DFT results

Crystal	Space group	System	Functional	Result
Zr4NiP	P4/mcc	(100) slab, top layer a half layer of P, then Zr	r2SCAN meta-GGA	azimuthally averaged tensile surface stress -0.3 N/m
ZrMn6Sn6	P6/mmm	(0001) slab, top layer a half layer of Sn, then Sn	r2SCAN meta-GGA	outward relaxation of surface Sn atoms relative to the slab center 0.04 angstrom